{"formula": "MgO", "sg": "Fm-3m", "case": "Re on Mg's site, charge +2, 3 unpaired electrons", "xc": "PBEsol", "distance from Re to O (the 6 nearest O) [Å]": 2.05, "stretching force constant between Re and O (the 6 nearest O) [eV/Å²]": 10.0}